PBEsol run on HfGaGe in Cmcm finished: shear modulus = 75 GPa, Young's modulus E = 185 GPa
r2SCAN run on CaBeBCN in P4/mbm finished: shear modulus = 84 GPa, Young's modulus E = 208 GPa
HSE06 run on ordered K0.5Na0.5LaVO4 in P21/m finished: calculated Eg (direct) = 3.08 eV
r2SCAN run on YPd in P213 finished: average volume per atom = 22.8 A^3/atom
HSE06 run on Ca3MgCdO5 in Cm finished: calculated Eg (direct) = 4.53 eV
r2SCAN run on Nb2SnB3 in Cmmm finished: density = 7.35 g cm⁻³, energy above the convex hull of competing phases = 85 meV/atom, cohesive energy = 6.38 eV atom⁻¹, DOS at EF = 0.29 per eV per atom
HSE06 run on CuS in Pbca finished: calculated Eg (direct) = 1.85 eV
optB86b-vdW run on Ga6SbIO14F2 in P1 finished: net magnetic moment μ = 0.00 μ_B/atom
r2SCAN run on Li6Gd2UN6 in P-31m finished: heat of formation = -1.18 eV atom⁻¹
HSE06 run on Ga4As2S3 in Cmc21 finished: calculated energy gap = 2.76 eV
r2SCAN run on Pd2Zn5 in Ibam finished: net magnetic moment μ = 0.00 μ_B/atom
r2SCAN run on KNaPtCuSn2 in P21/c finished: heat of formation = -0.25 eV atom⁻¹
r2SCAN run on Hf2GaAl in C2/m finished: average energy of a set of vacancies = 2.71 eV
r2SCAN+rVV10 run on ordered HgTe0.5Se0.5 in Pmn21 finished: net magnetic moment μ = 0.00 μ_B/atom
r2SCAN+rVV10 run on RbThAgPo3 in Cmcm, elements: metals finished: ΔE for the lowest-energy site swap of two unlike atoms = 2.19 eV
r2SCAN+rVV10 run on Ba2RuN4 in Pnma finished: average volume per atom = 17.7 A^3/atom